compound & space group & method & remark & theoretical VBM–CBM gap [eV] \\
\hline
Rb$_{2}$POF$_{5}$ & I4mm & DFT-HSE06 & - & 6.7 \\
Mn2Co2Ir2AlSi & P-4m2 & DFT-r2SCAN & - & 0.0 \\
NpMnBr$_{5}$ & C2/c & DFT-HSE06 & - & 3.5 \\
MgRb$_{2}$GeBr$_{6}$ & Fm$\bar{3}$m & DFT-HSE06 & - & 3.1 \\
ThGa$_{2}$Cl$_{6}$ & P2$_{1}$/c & r²SCAN+rVV10 & - & 4.0 \\
CaBa$_{3}$S$_{4}$ & P4/mmm & DFT-HSE06 & - & 3.0 \\
Pr3GdAl4O12 & R32 & DFT-r2SCAN & 4f levels left out & 4.3 \\
Bi$_{4}$ZrScCa$_{2}$ & P2/m & r²SCAN+rVV10 & - & 0.0 \\
CsB$_{7}$O$_{12}$H$_{2}$ & C2/c & DFT-HSE06 & - & 7.7 \\
C$_{16}$H$_{10}$O$_{5}$ & Pc & DFT-HSE06 & - & 4.3 \\
Fe$_{4}$Ti$_{3}$Ge$_{2}$Si$_{2}$ & Immm & DFT-HSE06 & - & 0.0 \\
ZrPtCuAl & F-43m & DFT-HSE06 & - & 0.0 \\
Rh$_{2}$LaBa$_{3}$O$_{9}$ & P$\bar{3}$m1 & DFT-HSE06 & - & 0.5 \\
Li2ZnCl4 & Pnma & DFT-HSE06 & - & 6.3 \\
Ca$_{3}$BCNCl$_{2}$ & Pnma & DFT-HSE06 & - & 3.1 \\
TiNa$_{3}$CsO$_{4}$ & P$\bar{1}$ & DFT-HSE06 & - & 5.1 \\
SiTe$_{3}$ & Pnma & DFT-HSE06 & - & 0.3 \\
C$_{12}$H$_{18}$Au$_{2}$CuN$_{6}$ & P2$_{1}$ & r²SCAN+rVV10 & - & 1.7 \\
C$_{15}$H$_{16}$Cl$_{2}$N$_{2}$Pd & P$\bar{1}$ & r²SCAN+rVV10 & - & 2.1 \\
alpha-Cs2MoO4 & Pnma & DFT-HSE06 & - & 6.2 \\
PdAcSbH & P3m1 & DFT-r2SCAN & - & 0.0 \\
CaHf(PO4)2 & P-3m1 & DFT-HSE06 & - & 5.8 \\
CeNa$_{2}$Br$_{6}$ & R$\bar{3}$ & DFT-HSE06 & - & 2.7 \\
Y$_{2}$GeWO$_{8}$ & I$\bar{4}$ & DFT-HSE06 & - & 4.6 \\
IrPdCs$_{2}$O$_{6}$ & P$\bar{3}$m1 & DFT-r2SCAN & - & 0.9 \\
MoHfN$_{2}$ & Pnma & DFT-HSE06 & - & 0.0 \\
NiRu2Pt & Pmm2 & DFT-HSE06 & - & 0.0 \\
Bi4Te3Se3 & R3m & DFT-HSE06 & - & 0.6 \\
VSn$_{2}$KF$_{8}$ & P$\bar{1}$ & DFT-HSE06 & - & 3.5 \\
Ga$_{2}$Cu$_{5}$Mg & P4/mmm & DFT-r2SCAN & - & 0.0 \\
UO$_{2}$(H$_{2}$PO$_{2}$)$_{2}$·H$_{2}$O & P2$_{1}$/c & DFT-HSE06 & - & 4.5 \\
lepidocrocite (iron(III) oxyhydroxide) & Cmcm & DFT-HSE06 & - & 3.2 \\